DFT results

compound & symmetry & system & method & atomic spin population (Voronoi partitioning) [electrons] & integrated p spin density inside the atomic PAW sphere [electrons] & integrated d spin density inside the atomic PAW sphere [electrons] \\
\hline
monoclinic HfO2 & P21/c & In_Hf–N_O pair, charge +1, spin 1/2, on the O site with 3 Hf at a mean 2.08 Å, about C1 symmetry, nucleus: Hf with 6 O at 2.05 to 2.24 Å and 1 N at 2.25 Å, 2.25 Å from the atom with the most spin & HSE & -0.005 & -0.001 & -0.006 \\